Calculated properties

r2SCAN+rVV10 predicts that a loss peak (mostly the O-H stretch of OH bonded to Hf; the higher in wavenumber of 2 such) in the infrared difference spectrum (after less before, reacting groups only, field normal to the surface, 20 cm-1 line width) of the step Hf-O-H* + HfCl4 → Hf-O-HfCl3* + HCl (earlier: HfCl4 binds at O-H and loses Cl as HCl, then H2O replaces the grafted group's Cl with OH, releasing HCl (three times)) on low-cristobalite SiO₂(101) (single-silanol coverage: 4.9 nm⁻²) (1.6 nm² surface cell) (remark: such values missed their lab check in r2SCAN+rVV10; the product may have lower forms) has a harmonic wavenumber of 3928 cm-1.